With r²SCAN, against HSE06's band edges, we obtain for H in an interstitial position (H(i)) in HgBe2Te3 (I-4m2, #119) a donor level below the CBM of 1.40 eV, an E_A − E_V of 0.53 eV, a min(E_T − E_V, E_C − E_T) for the deepest defect level of 0.53 eV and a formation energy of H_i⁺ at the VBM relative to H2 gas of 1.32 eV.